Simulation summary

intermetallic CaLaIr (P3m1)
functional: DFT (r2SCAN)
remark: doubtful
resistivity ρ at 300 K: 59 μΩ-cm

AuAgY$_{2}$Ca$_{2}$Te$_{6}$ (Amm2), biaxially strained by +1% in the (001) plane
functional: DFT (PBEsol)
average volume per atom: 28 Å3/atom

fluorite-type strontium chloride (Fm-3m)
functional: BEEF-vdW
remark: without LO-TO splitting
top zone-centre optical mode: 172 cm^-1

MoZr3Nb2N6 (P-6m2), on the lattice of HfZr3Nb2N6
functional: optB88-vdW
electronic density of states near the Fermi level (within about 0.4 eV): 0.497 states/eV per atom

LiPr2O3H (Immm)
functional: DFT (PBEsol)
electronic density of states near the Fermi level (within about 0.2 eV): 2.095 states/eV per atom
spin polarization near the Fermi level: 99.74 %
maximum atom-resolved spin moment: 1.871 μ_B

strontium tin sulfide (SrSnS$_{2}$) (R-3m)
functional: DFT (PBEsol)
harmonic mean of the directional hole effective masses: 0.333 m0
Hill shear modulus: 30.92 GPa
Young's modulus E in the Hill approximation: 78.57 GPa
elastic modulus C$_{11}$: 93.73 GPa
elastic modulus C$_{12}$: 30.24 GPa

magnesium cadmium selenide (MgCd$_{2}$Se$_{3}$) (Cmc2$_{1}$), biaxially strained by +2% in the (001) plane
functional: DFT (r2SCAN)
average volume per atom: 29 Å3/atom

ordered RbIn$_{2}$I$_{0.5}$Cl$_{0.5}$Br$_{2}$ (Cmmm)
functional: hybrid DFT (HSE06)
average volume per atom: 40 Å3/atom

zincblende beryllium telluride, applied [110]–[001] shear of +2.25%
functional: hybrid DFT (HSE06)
calculated minimum direct band gap: 4.236 eV
observed: unstrained BeTe (F-43m): smallest direct gap = 4.1 eV (298 K)

Al$_{2}$PSbO$_{8}$ (Cmmm)
functional: DFT (PBEsol)
v$_{t}$ (polycrystal): 5.415 km s⁻¹
Debye temperature from elastic constants: 854.7 K

strontium iron silver oxide (Sr$_{2}$FeAgO$_{6}$) (R-3)
functional: hybrid DFT (HSE06)
calculated band gap E$_{g}$: 0.0 eV

ordered Hg$_{0.8}$Cd$_{0.2}$Se$_{0.4}$Te$_{0.6}$ (Imm2), biaxially strained by +1% in the (010) plane
functional: DFT (PBEsol)
minimum optical phonon frequency ω$_{min}$ at the Γ point (imaginary modes negative): 17.99 cm^-1

Ba$_{2}$BO$_{3}$Br (P321)
functional: DFT-LDA
ΔE$_{f}$: -2.9 eV per atom

CaRh3GaGe (P-6m2)
functional: DFT (r2SCAN)
unit-cell parameter a: 5.660 Å
c-axis length: 3.696 Å
density: 7.953 g/cm³
avg. NN distance r$_{NN}$: 2.597 Å
mean bond length at the Ga site for 6-fold coordination: 2.474 Å

ordered KAuI$_{0.5}$Cl$_{1.5}$ (Cm)
functional: PET-OMAD-S (machine-learned potential)
ΔE$_{f}$: -1.0 eV per atom

AlB$_{2}$N$_{3}$ (P3m1), P = 10 GPa
functional: hybrid DFT (HSE06)
calculated minimum direct band gap: 5.698 eV

CuSiAsTe (R3m)
functional: DFT-LDA
average volume per atom: 23 Å3/atom

niobium digermanide (I4/mmm)
functional: DFT (PBEsol)
minimum optical phonon frequency ω$_{min}$ at the Γ point (imaginary modes negative): 163.4 cm^-1

NiPtGe$_{2}$Si$_{2}$ (R-3m), +2.4% strain along [0001], no Poisson relaxation
functional: r2SCAN+SOC
electronic density of states near the Fermi level (within about 0.2 eV): 0.328 states/eV per atom

La$_{2}$NaC$_{3}$O$_{9}$F (P-6m2)
functional: DFT (PBEsol)
remark: without LO-TO splitting
top zone-centre optical mode: 1478 cm^-1

potassium gold hydride (KAuH$_{3}$) (I4/mmm)
functional: MS2
calculated band gap E$_{g}$: 2.2 eV

MgCu2SnSe4 (I-4), +1.5% shear strain between [110] and [001]
functional: DFT (PBEsol)
strain-induced change in total energy: 0.471 meV/atom
shear stress: 0.434 GPa

Sc$_{4}$As$_{3}$Se (Cmmm)
functional: DFT-LDA
remark: doubtful: it includes the strain energy of another functional's geometry
ΔE$_{f}$: -1.6 eV per atom

intermetallic K$_{2}$NaBi (P6$_{3}$/mmc), biaxially strained by -3% in the (0001) plane
functional: DFT (PBEsol)
average volume per atom: 37 Å3/atom

GaBrI$_{2}$ (C2/m), P = 3 GPa
functional: rVV10
remark: without LO-TO splitting
top zone-centre optical mode: 275 cm^-1

intermetallic Ti$_{4}$Cr (I4/m)
functional: OFR2
average volume per atom: 16 Å3/atom

intermetallic ZrCoBi (F-43m), uniaxial strain ε = -1% along [110]
functional: DSH+SOC
calculated minimum direct band gap: 1.435 eV

HgNa$_{2}$BrCl$_{3}$ (Amm2)
functional: hybrid DFT (HSE06)
calculated band gap E$_{g}$: 3.1 eV

ZnBaOSe (Cmcm)
functional: DFT (r2SCAN)
average volume per atom: 21 Å3/atom

Cs2SrMgBr6 (Fm-3m)
functional: CAM-B3LYP
calculated minimum direct band gap: 8.061 eV

LaZnPO (R-3m), -3% uniaxial strain along [11-20]
functional: hybrid DFT (HSE06)
minimum optical phonon frequency ω$_{min}$ at the Γ point (imaginary modes negative): 78.12 cm^-1

intermetallic Y$_{2}$Cu$_{2}$Sn (Cmmm)
functional: GAM
remark: doubtful: it includes the strain energy of another functional's geometry
ΔE$_{f}$: -0.3 eV per atom